{"compound": "Ag3VS4", "space_group": "Pmn21", "method": "DFT (r2SCAN)", "density [g/cm3]": 4.73, "energy above the convex hull of competing phases [meV atom⁻¹]": -23, "E_coh [eV atom⁻¹]": 3.63}
{"compound": "BaTcSi", "space_group": "P4/nmm, No. 129", "method": "DFT (PBE)", "density [g/cm3]": 4.86, "E_coh [eV atom⁻¹]": 4.75, "DOS(E_F) [per eV per atom]": 1.29}
{"compound": "Zr5Al2C6", "space_group": "P-3m1", "method": "DFT (PBE)", "density [g/cm3]": 5.62, "energy above the convex hull of competing phases [meV atom⁻¹]": 45, "E_coh [eV atom⁻¹]": 7.20, "DOS(E_F) [per eV per atom]": 0.15}
{"compound": "NiCuZn", "space_group": "Cmmm", "method": "DFT (r2SCAN)", "density [g/cm3]": 8.99, "energy above the convex hull of competing phases [meV atom⁻¹]": 25, "E_coh [eV atom⁻¹]": 3.48, "DOS(E_F) [per eV per atom]": 0.32}